| formula | space group | theory | result |
|---|---|---|---|
| Ti2O(PO4)2 | P-1 | r2SCAN | conduction-band effective mass 6° off the ac-plane normal 12 m_e; electron effective mass at 8° from the normal to the bc plane 27 m_e; electron effective mass at 6° from the c axis 35 m_e |
| CsNd2CuSe4 | Cmcm | r2SCAN+rVV10 | electron effective mass along a 0.28 m_e; electron effective mass along b 0.94 m_e; electron effective mass along the c axis 1.7 m_e |
| MnTiV4O12 | C2 | r2SCAN+U | m_e* (5° from [10−1]) 2.1 m_e; electron effective mass along b 2.9 m_e; electron mass 29° off the ab-plane normal 3.8 m_e |
| NaLiIn2Cl4 | P1 | r2SCAN+rVV10 | conduction-band effective mass at 9° to the b direction 0.16 m_e; electron effective mass at 4° from the normal to the bc plane 0.73 m_e; electron mass 9° off the ab-plane normal 1.0 m_e |
| Cs4AuBrF2 | I4/mmm | r2SCAN+rVV10 | ab-plane effective electron mass 0.74 m_e; electron effective mass along the c axis 0.57 m_e |
| ScInS2 | R3m | r2SCAN | ab-plane effective electron mass 0.42 m_e; electron effective mass along the c axis 0.39 m_e |
| RbNaB2Cl8 | R-3m | r2SCAN+rVV10 | ab-plane effective electron mass 0.77 m_e; electron effective mass along the c axis 1.1 m_e |
| Na2PbReCl8 | P2/m | r2SCAN+rVV10 | electron effective mass at 20° from the c axis 32 m_e; electron effective mass at 20° from the normal to the bc plane 44 m_e |
| CoSi64 | R-3m | r2SCAN | ab-plane effective electron mass 0.62 m_e; electron effective mass along the c axis 0.41 m_e |
| BaCaFeSe3 | Cmcm | r2SCAN+rVV10 | electron effective mass along b 4.0 m_e; electron effective mass along a 6.8 m_e; electron effective mass along the c axis 20 m_e |
| Sr2GdCu2NbO8 | I4/mcm | r2SCAN | ab-plane effective electron mass 0.77 m_e; electron effective mass along the c axis 7.0 m_e |
| CuMg2Nb2O8 | C2/c | r2SCAN | electron effective mass along the c axis 2.1 m_e; electron effective mass along b 4.1 m_e; electron effective mass along a 26 m_e |
| K3ZnB5O10 | P2_1/c | r2SCAN | electron effective mass at 2° from the c axis 0.54 m_e; conduction-band effective mass normal to that direction 0.60 m_e |
| LiSrPdF6 | C2 | r2SCAN | m_e* (12° from [101]) 6.4 m_e; m_e* (11° from [10−1]) 12 m_e; electron effective mass along b 26 m_e |
| Sr2YInTe5 | Cmc2_1 | r2SCAN+rVV10 | electron effective mass along a 0.17 m_e; electron effective mass along the c axis 0.29 m_e; electron effective mass along b 29 m_e |
| Cs2K2CdSb2 | R-3m | r2SCAN+rVV10 | ab-plane effective electron mass 0.29 m_e; electron effective mass along the c axis 0.30 m_e |
| Cs2OsOCl5 | I4mm | r2SCAN+rVV10 | ab-plane effective electron mass 15 m_e; electron effective mass along the c axis 45 m_e |
| Na2MgPuTe4 | P2/m | r2SCAN+rVV10 | m_e* (7° from [100]) 3.6 m_e; electron effective mass along b 7.6 m_e; electron mass 7° off the ab-plane normal 10 m_e |
| AgCrO4 | P21/c | r2SCAN | electron effective mass along the c axis 0.97 m_e; electron effective mass along b 2.6 m_e; effective mass of electrons normal to the (100) plane 48 m_e |
| Ba2TbNbO6 | I4/m | r2SCAN | ab-plane effective electron mass 1.0 m_e; electron effective mass along the c axis 0.53 m_e |
| K2RhBr5 | Cmcm | r2SCAN+rVV10 | electron effective mass along the c axis 0.38 m_e; electron effective mass along b 4.6 m_e; electron effective mass along a 4.7 m_e |
| Ag2RuBr4F2 | C2/m | r2SCAN+rVV10 | m_e* (22° from [10−1]) 3.5 m_e; electron effective mass along b 3.5 m_e; m_e* (10° from [101]) 9.8 m_e |
| LiCrHfS4 | Imma | r2SCAN | electron effective mass along b 0.32 m_e; electron effective mass along a 0.78 m_e; electron effective mass along the c axis 2.8 m_e |
| huntite-type neodymium gallium borate | - | r2SCAN | ab-plane effective electron mass 0.58 m_e; electron effective mass along the c axis 0.78 m_e |